{"formula": "tetragonal CdPb4S3Se2", "sg": "I4mm, No. 107", "case": "(100) face, 4.2 Å thick layer", "xc": "TASK", "valence band maximum below the vacuum level [eV]": 5.22}
{"formula": "tetragonal B2CRh2Y", "sg": "I4/mmm, No. 139", "case": "(100) face, 9.4 Å thick layer", "xc": "DFT-HSE06", "remark": "doubtful: it includes the strain energy of another functional's geometry", "surface formation energy [J m⁻²]": 1.98}
{"formula": "hexagonal Ba2Ga3Si", "sg": "P-6m2, No. 187", "xc": "DFT-r2SCAN", "DOS near E_F (about ±0.4 eV) [states/eV per atom]": 0.506}
{"formula": "orthorhombic Hg2SeTe", "sg": "Pmn21, No. 31", "case": "(100) face, 4.5 Å thick layer", "xc": "DFT (LDA)", "valence band maximum below the vacuum level [eV]": 5.42}
{"formula": "Sn2Pt3S2Se8", "sg": "P3m1", "xc": "MS1", "DOS near E_F (about ±0.4 eV) [states/eV per atom]": 0.106}
{"formula": "triclinic HfPt2S8Sn", "sg": "P1, No. 1", "case": "neutral antisite S on the Pt sublattice (site 2 of 2), simulation box of 24 atoms", "xc": "rVV10", "calculated largest spacing between adjacent energy levels near the Fermi level [eV]": 0.691, "calculated gap between the highest occupied and lowest unoccupied levels [eV]": 0.691}
{"formula": "CdI2-type CaI2", "sg": "P-3m1", "case": "sheet, 4 layers", "xc": "r2SCAN+D3(BJ)-ATM", "m_e* [m_e]": 0.63}
{"formula": "monoclinic Ag2Au9Sr3", "sg": "C2/m, No. 12", "case": "neutral antisite Ag on the Au sublattice (8-fold site), simulation box of 28 atoms", "xc": "DFT-PBEsol", "average outward movement of the atoms coordinating the defect site [Å]": -0.011, "maximum change in position of a host atom [Å]": 0.025}
{"formula": "orthorhombic Mg3O8Sn5", "sg": "Cmm2, No. 35", "case": "sheet, 1 monolayer", "xc": "DFT (LDA)", "remark": "doubtful", "CBM depth below vacuum [eV]": 2.76}
{"formula": "anti-rutile dititanium nitride", "case": "neutral vacancy on the N sublattice, 24-atom supercell, Ti-rich conditions", "xc": "DFT-PBEsol", "E_f [eV]": 0.30}
{"formula": "hexagonal AlC2HfTa2", "sg": "P63/mmc, No. 194", "case": "Ti dopant on a Hf site, doped with 25% titanium", "xc": "DFT-HSE06", "DOS near E_F (about ±0.4 eV) [states/eV per atom]": 0.232}
{"formula": "rhombohedral BaO8S2V", "sg": "R-3, No. 148", "case": "neutral vacancy on the S sublattice, simulation box of 36 atoms", "xc": "r2SCAN0", "calculated largest spacing between adjacent energy levels near the Fermi level [eV]": 4.147, "calculated gap between the highest occupied and lowest unoccupied levels [eV]": 4.147, "total spin magnetic moment of the cell [μ_B]": 3, "maximum local spin moment [μ_B]": 0.835}